- In3GaTeSe2S [Cm], Cm order with 50% unlike pairs: r2SCAN+D3(BJ) volume per atom 29 Å^3/atom
- HgGaSbS [R3m, #160]: DFT (r2SCAN) volume per atom 28 Å^3/atom
- Sc₂FeVO₆ [R3, #146], -2.4% biaxial strain in the (0001) plane: DFT (r2SCAN) (remark: doubtful) volume per atom 11 Å^3/atom
- Cs₂ScI₅ [P4/mmm, #123]: HSE12s volume per atom 51 Å^3/atom